First-principles data

formula & space group & case & method & remark & result \\
\hline
Pd$_2$Si & P-62m, #189 & free-standing [2-1-10] nanowire (d = 0.96 nm), wire stoichiometry Pd$_{22}$Si$_{11}$, 33 atoms in the 1D unit cell & RPBE on rescaled r2SCAN geometries & this method missed its lab check on elements' work functions; partly reconstructed from the ideal cut & work function Φ 4.46 eV \\
amorphous form of InGaZnO$_4$ & - & Zn atom (bonded to 5 O; 3.00 Å from the defect) at an O vacancy with one H 2.7 Å away (charge -1; as H on metal; the missing O was bonded to 1 In and 3 Zn; the metals nearest to the vacant site are In at 1.4 Å, Zn at 2.2 Å, Zn at 2.4 Å, Zn at 3.0 Å and In at 3.2 Å) & DFT (r2SCAN) & such values missed their lab check; a learned potential made the glass; metals trap two of the electrons, and in HSE06 such forms are almost never as stable as charge +1; includes a lasting rearrangement of the glass & ⁶⁷Zn quadrupole coupling constant (C_Q) 35.7 MHz; electric-field-gradient (EFG) asymmetry η 0.34 \\
cubic La2O3 & Ia-3 & Mg on La's site, on the 8a site with 6 O neighbours at a mean 2.45 Å & G0W0@r2SCAN + r2SCAN relaxation energies & r2SCAN misplaces the host's 4f levels; the host's gap may be too narrow; the carriers probably lie mostly on the host's atoms; not converged with the cell's size; not checked against measurements & (-/+) CTL above the VBM 1.22 eV \\
F$_2$ adsorbed on bare rutile-phase SnO$_2$(110) & - & coverage 0.78 per nm², reacted: split into 2 × F (on Sn), 1 F-F bond opened & HSE06-D3//r2SCAN+rVV10 & not checked against measurements; depends on the slab's thickness & adsorption energy of the reacted state relative to the gas-phase molecule (negative if exothermic) -4.16 eV \\
Ge adatom on W(100) & - & - & DFT (PBEsol) & the same calculation in r2SCAN+rVV10 missed its lab check on barriers & lowest hopping diffusion barrier 1.704 eV; activation energy for adatom hopping in the second easiest direction 1.859 eV; barrier for replacement of a surface-layer atom by the adatom (exchange process) 2.048 eV \\
single Mn adatom on 1.5% biaxially tensile-strained Ag(111) & - & - & transition-state theory on r2SCAN+rVV10 & not checked against measurements; only a scale, as the barrier is under 3 kT & hop frequency per pathway in the easiest direction at 25 °C 2.5e+11 s⁻¹; hop frequency per pathway in the easiest direction at 100 °C 3.6e+11 s⁻¹; hop frequency per pathway in the easiest direction at 250 °C 5.6e+11 s⁻¹; hop frequency per pathway in the easiest direction at 400 °C 7.1e+11 s⁻¹ \\
amorphous Ga-Zn-O with Ga:Zn = 2:1 & - & O atom (bonded to 3 Ga at 1.85 to 1.97 Å) (the higher in coupling of 2 such), quenched sample no. 3, free of defects & DFT (r2SCAN) & such values missed their lab check; a learned potential made the glass & C_Q (e²qQ/h) of ¹⁷O 5.34 MHz; electric-field-gradient (EFG) asymmetry η 0.34 \\
Ge(100)(2×1) with 0.5 ML OH and 0.5 ML H paired on each dimer, with OH confined to one side of the row & - & C atom (in C5H2F6O2; bonded to O and 2 C, and to O of the surface) of reacted hexafluoroacetylacetone (enol) (turned into C5H3F6O3 (with OH from the slab, on Ge)), adsorbate coverage of 0.78 per nm² & HSE06 ΔSCF on r2SCAN+rVV10 geometries & its lab check passed, but had no case like this; other products may be lower & C 1s core ionization energy (relative to the vacuum level of the surface with no adsorbate, calibrated using one experimental peak) 293.31 eV \\
an O vacancy near the interface of nitrided SiO2 on the polar faces of 4H-SiC & - & 0.6 Å into the amorphous SiO2 from interface 2, the C face, (000-1), of 4H-SiC against nitrided SiO2, total charge 0, reaction: Si-C + H2 → Si-H + H-C & HSE06 + transition-state theory with a kT/h prefactor & one path at one site in one model; the reactants have a lower arrangement; not checked against measurements & log10 of the ZPE-corrected forward rate constant in s⁻¹ at 125 °C -11.7; log10 of the ZPE-corrected forward rate constant in s⁻¹ at 400 °C -1.4 \\
polar orthorhombic (Pca21) Hf0.75Zr0.25O2 with uncompensated vacancies on 6.25% of the O sites & - & stress-free, one quasi-random Hf24Zr8O60 cell, uniform polarization reversal through the tetragonal structure & HSE06 on r2SCAN+rVV10 geometries & - & calculated energy band gap (at the transition state) 1.1 eV \\
hydrolytic splitting of the B(OH)$_2$-OSi(OH)$_3$ cluster (borosilicate glass model) at its B-O linkage by H$_3$O⁺ in acidic aqueous solution & - & 6 added explicit waters, c(etchant) = 1 mol/L, along the associative path & LC-ωPBE-D3(BJ)/SMD//B3LYP-D4 & this method missed its lab check; probably too high, as the hydronium must stay beside the bond & ΔG(separated reactants → reactant complex) at 25 °C 14.5 kJ/mol; first transition-state free energy referenced to the reactants at infinite separation (boron–oxygen bond formation, 25 °C) 52.3 kJ/mol; Gibbs free energy of the first intermediate (adduct) relative to the separated reactants at 25 °C 38.5 kJ/mol; G(INT2, adduct) − G(separated reactants) at 25 °C 52.6 kJ/mol; Gibbs free energy change from the separated reactants to the product complex at 25 °C 27.0 kJ/mol \\
subsurface interstitial P under the Mo(110) surface & - & 1.8 P atoms/nm², most stable site 2.15 to 4.3 Å deep & RPBE on rescaled rev-vdW-DF2 geometries & the same calculation in rev-vdW-DF2 missed its lab check on pure metals; in this small cell a structure with slid planes lies lower & phosphorus absorption energy (gas reference: PH$_3$ minus 3/2 H$_2$, negative for exothermic uptake) 4.11 eV; E − E(P on surface) 6.16 eV \\
substitutional magnesium (Mg_Ga) with additional hydrogen near the a-HfO$_2$/a-InGaZnO$_4$ heterointerface & - & 3.1 angstroms inside the InGaZnO$_4$ (amorphous) from interface 1 & HISS & one site in one model; a metastable level in HSE06; the glass itself may hold the carrier; involves a charge at which the stack's own anions bond to each other; its depth differs with its charge; the same calculation in HSE06 missed its lab check & ε(+2/+1) − E$_{VBM}$, a-InGaZnO$_4$ 3.41 eV \\
amorphous In-Zn oxide (In:Zn = 2:1) & - & Zn atom (bonded to 5 O; to 4 O without the defect; 1.53 Å from the defect) at an O vacancy (charge +2; the missing O was bonded to 2 In and 1 Zn; nearest metals Zn at 1.5 Å, In at 2.1 Å, Zn at 2.7 Å, In at 2.9 Å and Zn at 3.1 Å) & HSE06 on r2SCAN geometries & such values missed their lab check; a learned potential made the glass & ⁶⁷Zn quadrupole coupling constant (C_Q) 23.0 MHz \\
SiH$_2$Cl on Si-terminated NiSi$_2$(111) with 15.6 Ni atoms per nm² preadsorbed & - & 1.15 nm² surface supercell & rev-vdW-DF2 & this method missed its lab check on clean surfaces & formation energy E$_f$ with respect to gaseous SiH$_4$, HCl and H$_2$ -2.61 eV; change in adsorption energy relative to the clean surface (positive = weaker binding) -1.10 eV \\
bixbyite In2O3 & Ia-3 & Mo on In's site next to N on O's site, charge +2, on the In site with 6 O at 2.13 to 2.23 Å, atom: Mo with 1 N at 1.75 Å and 5 O at 1.90 to 2.35 Å, part of the defect & HSE06 ΔSCF on r2SCAN geometries & such values missed their lab check, which had only other elements & Mo 3d core-level shift with respect to Mo_In in the +3 charge state -1.45 eV \\
Ni(CH$_3$)Cl on Ni(111) & - & - & rev-vdW-DF2 & this method missed its lab check & formation energy taking Ni(s), CH$_4$(g), HCl(g) and H$_2$(g) as the reference states -0.09 eV \\
GaN & F-43m, #216 & under (111)[11-2] shear, all other stress components relaxed & DFT (r2SCAN) & - & deformation energy (1.4% strain in shear) 0.6 meV/atom; deformation energy (3.5% strain in shear) 3.5 meV/atom; deformation energy (7% strain in shear) 13.2 meV/atom; deformation energy (10.5% strain in shear) 28.2 meV/atom; deformation energy (14% strain in shear) 47.8 meV/atom; deformation energy (17.5% strain in shear) 71.4 meV/atom \\
Si-rich a-SiN:H with 13 at.% H (Si$_{52}$N$_{56}$H$_{16}$ model) & - & reaction Si-H + H2 → Si-H + H2 of one molecule with one Si-H bond, at one 1.49 Å bond picked for a low transition state, with the attacked Si bonded to 1 H, 2 N and 1 Si, and the leaving H to 1 Si & r2SCAN on r2SCAN+rVV10 geometries & the same calculation in r2SCAN+rVV10 missed its lab check on reaction energies; the glass is a bond-switching model; an exchange, so it measures only a rearrangement of the glass & E$_{products}$ − E$_{reactants}$ (free molecule and empty glass as reactants, byproduct removed to the gas phase) 0.00 eV \\
SiO$_2$ (amorphous, OH surface density 4.1/nm²) & - & etch step (*O)SiF3 + H(g) → *OH + SiF3(g) (H• breaking the last Si-O back bond, from the O side; once the site has reacted with 2 HF), site Si initially bonded to F (1.56 Å), F (1.57 Å), F (1.57 Å) and O (1.60 Å), breaking the 1.60 Å bond, 1.45 nm² cell & r2SCAN+rVV10 & one patch of a glass that a learned potential made; one site of one small amorphous model; the surface is metastable, as it has a lower form & calculated E$_g$ of the thin slab before reaction, surface states included 6.43 eV; calculated gap between the highest occupied and lowest unoccupied levels of the thin slab, surface states included, after the step and loss of any gaseous product 6.45 eV \\
amorphous InGaZnO_x (In/Ga/Zn molar ratio 2/1/2) & - & In atom (bonded to 6 O; 4.00 Å from the defect) at an O vacancy holding one H (charge +1; as H on metal; the missing O was bonded to 3 In and 1 Zn; nearest metals In at 1.8 Å, Zn at 2.0 Å, In at 2.2 Å, Ga at 3.5 Å and Zn at 3.7 Å) & HSE06 on r2SCAN geometries & such values missed their lab check, which had only other elements; a learned potential made the glass; includes a lasting rearrangement of the glass & ¹¹⁵In C_Q -231 MHz \\
first intermediate on the reaction profile for Ge-O bond breaking in water with H$_3$PO$_4$ as the etchant (GeO$_2$ represented by the Ge(OGeH$_3$)(OH)$_2$-OGeH$_3$ cluster) & - & 3 further explicit waters, etchant at 1 mol/L, associative path; at this point: adduct & B3LYP-D4/C-PCM & - & internuclear distance of the scissile Ge–O bond to the leaving group 1.819 Å \\
rearranged form of bare C54-TiSi2(001), after adsorbing 7.7 I per nm² & - & reaction HI(g) → I(surface) + 1/2 H2(g), 1.57 nm² cell & rev-vdW-DF2//r2SCAN+rVV10 & not checked against measurements; a rebuilt layer, which a real surface needn't reach & mean energy change of the reaction on going from zero to this coverage -1.54 eV \\
an extra Rh atom in amorphous Hf2Si2O5N2 & - & charge +3, Fermi level at mid-gap, mean over cells' lowest sites & HSE06 on r2SCAN geometries & not checked against measurements; a learned potential made the glass; charge or spin leaves the guest in some cells & solution energy with a gas-phase Rh atom as reference -1.47 eV \\
amorphous In-Ga oxide (In:Ga = 1:1) & - & In atom (bonded to 5 O; 3.98 Å from the defect) at an O vacancy with one H 3.7 Å away (charge -1; as H on metal; the missing O was bonded to 1 In and 2 Ga; the metals nearest to the vacant site are In at 1.5 Å, In at 2.0 Å, In at 2.4 Å, In at 3.3 Å and Ga at 3.3 Å) & HSE06 on r2SCAN geometries & such values missed their lab check, which had only other elements; a learned potential made the glass; it may ionize in a larger cell; metals trap two of the electrons, and in HSE06 such forms are almost never as stable as charge +1 & ¹¹⁵In C_Q -216 MHz \\
amorphous In-Zn-O with In:Zn = 1:3 & - & O atom (bonded to 4 Zn; 2.48 Å from the defect) at two interstitial H from a split H2 (charge 0; as one H on metal and a hydroxyl; the metals nearest to either H are Zn at 1.6 Å, Zn at 2.3 Å, Zn at 2.4 Å, Zn at 2.4 Å and Zn at 2.6 Å) & DFT (r2SCAN) & such values missed their lab check; a learned potential made the glass & C_Q (e²qQ/h) of ¹⁷O -1.08 MHz; electric-field-gradient (EFG) asymmetry η 0.61 \\
rhombohedral YOF & R-3m, #166 & Au$_{i}$ & DFT (r2SCAN) & - & QTAIM charge of the Au atom with the defect in the +4 charge state 1.15 e; QTAIM charge of the Au atom with the defect in the +3 charge state 0.99 e; QTAIM charge of the Au atom with the defect in the +1 charge state 0.42 e \\
single Ni adatom on monolayer h-BN under 1.5% of biaxial tension & - & - & r2SCAN+rVV10 & - & d$_{min}$(adatom–N) at the lowest-energy adsorption site 1.83 Å; Δz from the clean surface's topmost atom, at the most stable binding site 1.78 Å; Bader charge in the most favourable adsorption site 0.18 e; absolute value of the Hirshfeld-projected spin moment on the adatom, most stable site 0.00 μB \\
single Zr atom on freestanding monolayer 1H-MoSe$_2$ with an O_Se substitutional defect in the upper face & - & as-landed position, atom supplied from below & r2SCAN+rVV10 & this method missed its lab check & h above the central plane of the sheet -3.28 Å \\
gas-phase conversion of Ta(OH)$_3$I$_2$ to Ta(OH)$_4$I via protonolysis by H$_2$O with release of HI & - & - & ωB97X-D3(BJ) & - & entropy change at 298 K and 1 bar from the separated reactants to the singlet activated complex of step 2 of 2 -150.9 J/(mol K); ΔZPE‡ relative to separated reactants (singlet path, step 2 of 2) -9.6 kJ/mol \\
CO adsorbed on hydroxylated tetragonal SrTiO$_3$(001), SrO-terminated, with 3.3 OH bridging two Sr and 3.3 lattice OH per nm² & - & undissociated, 0.83 molecules/nm² & HSE06-D3//r2SCAN+rVV10 & not checked against measurements; the real surface's reconstruction is left out; the surface is metastable, as it has a lower form; a bond of the surface opens & E$_{ads}$ (negative for stable adsorption) -0.28 eV \\
Pd4/Rh(111) & - & lowest-energy non-flat-lying structure & DFT (PBEsol) & - & closest Pd···Pd contact within the cluster 2.57 Å; nearest-neighbour distance to surface Rh 2.58 Å; q$_B$(cluster) -0.10 e; Σm_Hirshfeld over the cluster atoms (spin only) 0.0 μB; cluster–substrate binding energy excluding the relaxation of the detached cluster (positive = bound) 7.42 eV \\